DFT results

r2SCAN+rVV10 predicts that the reaction Si-C + HBr → Si-Br + H-C of one molecule with one Si-C bond in amorphous SiOCN with 11% H (modelled as Si40O40N18C10H14) (at one 1.86 Å bond picked as typical, with the attacked Si bonded to 2 O, 1 N and 1 C, and the leaving C to 2 H and 2 Si at angles of 109°, 110° and 112° to the bond, with the molecule beside it, before it reacts) (remark: the glass is a bond-switching model) has a distance from the attacked Si to the leaving C of 1.86 Å, a distance from the attacked Si to the molecule's Br of 4.23 Å, a distance from the molecule's Br to the transferred H of 1.43 Å and a distance from the leaving C to the transferred H of 5.60 Å.
r2SCAN+rVV10 gives the reaction Si-C + H2S → Si-SH + H-C of one molecule with one Si-C bond in amorphous Si-O-C network in which 9% of the atoms are C and none are H (model stoichiometry Si42C10O64) (at one 1.93 Å bond picked as typical, with the attacked Si bonded to 2 O and 2 C, and the leaving C to 4 Si at angles of 108°, 111° and 127° to the bond, at the transition state) (remark: the glass is a bond-switching model) a distance from the attacked Si to the leaving C of 2.66 Å, a distance from the attacked Si to the molecule's S of 2.31 Å, a distance from the molecule's S to the transferred H of 1.33 Å and a distance from the leaving C to the transferred H of 2.29 Å.
r2SCAN+rVV10 predicts that the reaction Si-CH3 + HBr → Si-Br + CH4 of one molecule with one Si-CH3 bond in amorphous Si40C44H60 (SiC:H, [H] = 42 at.%) (silicon–carbon bond of 1.86 Å taken as representative, attacked silicon with 4 C neighbours, leaving carbon bonded to 3 H and 1 Si at 107°, 113° and 114° to the bond, with the molecule nearby before it reacts) (remark: the glass is a bond-switching model) has a distance from the attacked Si to the leaving C of 1.86 Å, a distance from the attacked Si to the molecule's Br of 4.80 Å, a distance from the molecule's Br to the transferred H of 1.48 Å and a distance from the leaving C to the transferred H of 3.42 Å.
r2SCAN+rVV10 gives the reaction Si-C + CH3OH → Si-OCH3 + H-C of one molecule with one Si-C bond in amorphous SiBCN with 8% H (modelled as Si28B24N54C8H10) (at one 1.77 Å bond picked for a low product, with the attacked Si bonded to 2 N and 1 C, and the leaving C to 1 B and 2 Si at angles of 110° and 117° to the bond, in the product) (remark: the glass is a bond-switching model; other bonds change too; the molecule splits at another bond first; the attacked bond doesn't fully break) a distance from the attacked Si to the leaving C of 1.88 Å, a distance from the attacked Si to the molecule's O of 1.64 Å, a distance from the molecule's O to the transferred H of 2.72 Å and a distance from the leaving C to the transferred H of 1.11 Å.